First-principles data

monoclinic HfO₂, Hf vacancy (V_Hf), spin state with total moment 1 μB for defect charge -1 and 0 μB for defect charge -2, metastable form of the defect at charge -1 by HISS (remark: one charge is never the lowest (negative U); the host also self-traps holes; such values missed their lab check) → vertical optical emission energy, defect to valence band, charge -2 before capture 0.93 eV, optical ionization energy (vertical) for hole detrapping from charge -1 4.33 eV